Simulation summary

Within a mean-field microkinetic model on optB88-vdW//rev-vdW-DF2 (worse than guessing on published processes), Cp2Ru + O₃ thermal ALD of Ru on an Ru(0001) substrate (doses: 10 Pa for 2 s then 100 Pa for 10 s, with 5 s purges) (remark: this model missed its lab check; the model has no sink for the precursor's carbon, so any that stays limits growth; no sign that the precursor is stable) is found to have a highest temperature of the ALD window, scanned from 50 to 400 °C of 400 °C.